NbP4O12 in Pbcn
functional: r²SCAN
remark: the magnetic order is undecided
total magnetic moment per atom: 0.1 μB/atom

ordered SnTe₀.₆Se₀.₂S₀.₂ in R3m, No. 160
functional: r2SCAN+rVV10
cell volume per atom: 29 Å3/atom

NH3OF4 in P1
functional: r2SCAN+rVV10
calculated band gap: 3.5 eV

(0001)-oriented C₂Mg₂O₃Ti₃ surface in R3̄m, No. 166
functional: r²SCAN
vacuum work function: 4.1 eV

BaMgO₄ in P4/mmm, No. 123
functional: HSE06
calculated minimum direct energy gap: 2.68 eV

Bi₂CaMg₄Sn in R3̄m, No. 166, temperature: 300
functional: Boltzmann equation in PET-MAD, on a structure that the potential relaxed and DFT didn't
average lattice thermal conductivity at 300 K from the Boltzmann transport equation with a machine-learned potential: 3.95 W/mK
lattice thermal conductivity along the most conductive direction at 300 K from the Boltzmann transport equation with a machine-learned potential: 4.35 W/mK
phonon thermal conductivity κph in the direction where it is lowest, from the Boltzmann equation with an ML potential at 300 K: 3.15 W/mK
highest-to-lowest directional ratio of lattice thermal conductivity κl at 300 K obtained by solving the BTE with a machine learning potential (MLP): 1.38
average isotopically pure lattice thermal conductivity at 300 K (BTE, machine-learning potential): 3.99 W/mK
average fractional linewidth Γ/ω at T = 300 K from the phonon BTE with an ML potential: 1.67 %

MgN₃TaTi in C2/m, No. 12
functional: r²SCAN
hyperbolic bandwidth: 0.00 eV
chroma: 42
L* colour parameter: 73
redness (a*): 12
CIE b*: 40
lowest principal plasma energy: 3.72 eV

InB3O6 in R-3
functional: r²SCAN
modulus of rigidity (G): 22 GPa
Young's modulus E: 58 GPa

Mg4ZnSeS4 in R3m
functional: HSE06
ΔHf: -1.4 eV atom⁻¹

LaSe₅Sn₃Tl in R3m, No. 160
functional: r²SCAN
cell volume per atom: 30 Å3/atom

Fe3Co3Rh2 in P4/mmm
functional: r²SCAN
cell volume per atom: 12 Å3/atom

Cs₃Cu₅O₄ in C2/m, No. 12, temperature: 300
functional: Boltzmann equation in PET-MAD, on a structure that the potential relaxed and DFT didn't
average lattice thermal conductivity at 300 K from the Boltzmann transport equation with a machine-learned potential: 0.37 W/mK
lattice thermal conductivity along the most conductive direction at 300 K from the Boltzmann transport equation with a machine-learned potential: 0.51 W/mK
phonon thermal conductivity κph in the direction where it is lowest, from the Boltzmann equation with an ML potential at 300 K: 0.23 W/mK
highest-to-lowest directional ratio of lattice thermal conductivity κl at 300 K obtained by solving the BTE with a machine learning potential (MLP): 2.17
average isotopically pure lattice thermal conductivity at 300 K (BTE, machine-learning potential): 0.37 W/mK
average fractional linewidth Γ/ω at T = 300 K from the phonon BTE with an ML potential: 7.16 %

(101̄)-oriented Hf₃O₈Sn surface in P2, No. 3
functional: r²SCAN
surface energy: 2.2 J m-2

LiTaI6 in R-3, temperature: 900, bands: hse06, carriers: holes, doping: 19
functional: AMSET without the carriers' screening of phonons (r2SCAN's bands fitted to HSE06's, with spin-orbit coupling)
p-type Seebeck coefficient S (10¹⁹ cm⁻³, 900 K, AMSET): 417 μV/K
p-type PF_max (AMSET, 900 K): 4.9 μW/(cm K²)
p-type PF_max (AMSET, best axis, 900 K): 5.1 μW/(cm K²)
AMSET p-type PF_best/PF_worst at 900 K and the optimal doping for the best axis: 1.0
maximum p-type thermoelectric figure of merit at 900 K (assumed κL): 0.34

ordered In₀.₂Ga₀.₈N in P2₁, No. 4
functional: HSE06
calculated band gap: 2.5 eV
experiment: In0.2Ga0.8N (alloy, P63mc): band gap = 2.4 eV (film, 298 K, n-type, corrected for Fermi energy using interpolated electron mass, resonant Raman scattering)

As₂CuRb₅ in P6₃/mmc, No. 194
functional: r2SCAN+rVV10
total magnetic moment per atom: 0.0 μB/atom

ScNi2Cu2Zn in Cmmm
functional: PBEsol
total magnetic moment per atom: 0.0 μB/atom

Co₃Ge₃Mn₂V in Amm2, No. 38
functional: r²SCAN
compression modulus: 147 GPa

Ag₃Al₃Zn₅ in P3m1, No. 156
functional: r²SCAN
charge-current spin polarization Pj (majority spin positive): 0.00 %
lowest Drude plasma frequency in any crystal direction: 5.90 eV
highest Drude plasma frequency along any direction: 6.56 eV
ρλ product: 14.0 10⁻¹⁶ Ω m²
resistivity times electron mean free path along the axis where the product is smallest: 13.9 10⁻¹⁶ Ω m²
resistivity–mean free path product along the least favorable axis: 14.3 10⁻¹⁶ Ω m²

(112̄3)-oriented AgCdNbO₆Ti surface in R3, No. 146
functional: r²SCAN
remark: may be polar
surface energy: 1.1 J m-2

BeHfN₂ in P3m1, No. 156
functional: r²SCAN
volumetric mass density: 8.61 g/cm³
energy above the convex hull of competing phases: 154 meV per atom
cohesive energy Ec: 6.38 eV atom⁻¹

(011̄1)-oriented CaMg₂P₂ surface in P3̄m1, No. 164
functional: r²SCAN
VBM depth below vacuum: 4.0 eV

Ti5Ge2N8 in R-3m
functional: r²SCAN
compression modulus: 126 GPa

MgSiN₂ (magnesium silicon nitride) in P4₁2₁2, No. 92
functional: r²SCAN
volumetric mass density: 3.08 g/cm³
energy above the convex hull of competing phases: 26 meV per atom
cohesive energy Ec: 5.33 eV atom⁻¹
experiment: MgSiN2 (Pna21): density = 3140 kg/m³ (ceramic, 300 K)